Computed values

Task: estimate the PBE result for TiRuIrAl [P4mm] (+3% uniaxial strain along [001], other dimensions held).
Answer: calculated band-gap energy 0.0 eV

Q: What does PET-OMAD-S+D3(BJ) (machine-learned potential) give for cubic indium nitride (-1.5% biaxial strain parallel to (001))?
A: The lowest q = 0 optical phonon frequency ν_opt (minus sign if imaginary) is 470.5 cm⁻¹.

Q: What does SevenNet-0+D3(BJ) (machine-learned potential) give for AlB3N4 [#25] (remark: doubtful: it relaxed to a cell whose proportions differ from the given one's by over 8%)?
A: The atomic volume is 9 Å^3/atom.

Task: estimate the SCAN result for Si5C3Ge2 [Imm2] (+3% biaxial strain in the (001) plane).
Answer: near-Fermi-level density of states (DOS, window half-width ≈ 0.2 eV) 0.069 states/eV per atom

Q: What does SCAN give for Pb4SeTe3 [#12]?
A: The calculated band-gap energy is 0.9 eV.

Q: What does r²SCAN+D4 give for Al4TeSeS2 [P3m1]?
A: The CBM effective mass is 0.66 mₑ.

Q: What does PBEsol give for CdO2Zn [#115] (-1.2% biaxial strain parallel to (001))?
A: The lattice parameter a is 3.325 Å, the unit cell dimension c is 4.996 Å, the D_calc is 6.305 g/cm3, the average nearest-neighbor distance ⟨dNN⟩ is 2.033 Å, the minimum first-shell distance around O is 1.981 Å and the longest O bond length in the first coordination shell is 2.187 Å.

Task: estimate the r²SCAN result for Br2CdP2Y2 [#160] (+1.5% biaxial strain parallel to (0001), zero out-of-plane strain).
Answer: average nearest-neighbor distance ⟨dNN⟩ 2.697 Å, minimum first-shell distance around P 2.415 Å and longest P bond length in the first coordination shell 2.721 Å

Task: estimate the PBE result for InGaAl2N4 [Cm] (+3% uniaxial strain along [001]).
Answer: calculated Eg^dir 1.410 eV

Q: What does PBEsol give for Nb2O10TaV [#6]?
A: The CBM effective mass is 1.74 mₑ.

Task: estimate the r²SCAN result for MoN2Nb [#164] (-1% biaxial strain parallel to (0001)).
Answer: near-Fermi-level density of states (DOS, window half-width ≈ 0.2 eV) 0.383 states/eV per atom, mean carrier speed at the Fermi energy 6.178 10⁵ m/s, strain energy per atom 4.653 meV atom⁻¹ and average of the two in-plane principal stresses (tension taken as positive) -7.085 GPa

Task: estimate the SCAN result for La2ZnO4 [Cmce].
Answer: calculated Eg^dir 2.581 eV

Task: estimate the PBE result for lithium niobate [#12].
Answer: formation energy -2.5 eV/atom
In experiments on LiNbO3 (hexagonal, R3c), the formation enthalpy is -1365.2 kJ/mol, or -2.8299 eV/atom (298 K).

Task: estimate the WC result for a sheet of BiIn3Se3Te3 (remark: doubtful).
Answer: EA 5.3 eV

Q: What does PBEsol give for CuIn2LiTe4 [#82] (+2% biaxial strain parallel to (001))?
A: The directionally averaged hole effective mass (harmonic mean) is 0.193 mₑ, the strain energy per atom is 3.224 meV atom⁻¹ and the average of the two in-plane principal stresses (tension taken as positive) is 0.821 GPa.

Q: What does PBE+D3(BJ) give for CdZnS2 [P3m1] (-1.2% uniaxial strain along [1-100])?
A: The calculated band-gap energy is 1.5 eV.

Task: estimate the GLLB-SC result for AlGaN2 [#156] (uniaxially strained by -2% along [1-100]).
Answer: directionally averaged hole effective mass (harmonic mean) 0.624 mₑ

Q: What does HSE06@PBE give for Cd3SeTe2 [#186]?
A: The calculated Eg^dir is 1.056 eV.

Task: estimate the LDA result for Cs6S2ICl [P-6m2].
Answer: atomic volume 45 Å^3/atom

Task: estimate the r²SCAN result for GeSi [#119].
Answer: atomic volume 17 Å^3/atom

Q: What does PBEsol give for Ge5Si3 [#25] (-0.75% biaxial strain parallel to (100)) (remark: without LO-TO splitting)?
A: The highest-frequency Γ mode without LO–TO splitting is 471 cm⁻¹.

Task: estimate the revTPSS result for C3HfTa2 [#164].
Answer: near-Fermi-level density of states (DOS, window half-width ≈ 0.2 eV) 0.263 states/eV per atom

Q: What does PBE give for tetragonal perovskite lead titanate?
A: The calculated band-gap energy is 2.0 eV.

Task: estimate the PBE result for Al2InN3 [#186] (sheared by +1.12% between the [1-100] and [0001] axes).
Answer: calculated band-gap energy 1.2 eV

Task: estimate the r²SCAN result for B2 AuZn [Pm-3m].
Answer: polycrystalline Poisson's ratio ν (Hill average) 0.415

Task: estimate the WC result for BiPb [#225] (remark: doubtful: the k-mesh, or the interpolation on it, may be too coarse).
Answer: near-Fermi-level density of states (DOS, window half-width ≈ 0.2 eV) 0.707 states/eV per atom and mean carrier speed at the Fermi energy 13.08 10⁵ m/s

Q: What does PET-OMat-S (machine-learned potential) give for AgCoSn [#139]?
A: The atomic volume is 17 Å^3/atom.

Task: estimate the LDA result for bct tin [#139] (uniaxially strained by -1.2% along [100]).
Answer: near-Fermi-level density of states (DOS, window half-width ≈ 0.2 eV) 0.544 states/eV per atom and mean carrier speed at the Fermi energy 14.96 10⁵ m/s

Q: What does Stillinger-Weber (force field) give for HgCd2S2Se [P3m1]?
A: The c44 is 29.16 GPa.

Q: What does PBE give for AuCs2F4 [#139] (remark: doubtful: it includes the strain energy of another functional's geometry)?
A: The formation energy is -1.9 eV/atom.

Task: estimate the PET-OMAD-S (machine-learned potential) result for BiInS2 [#156] (P = 6 GPa).
Answer: atomic volume 23 Å^3/atom

Q: What does PBE give for MAX-phase CGaMo2 (+1.5% biaxial strain parallel to (0001))?
A: The near-Fermi-level density of states (DOS, window half-width ≈ 0.2 eV) is 0.567 states/eV per atom.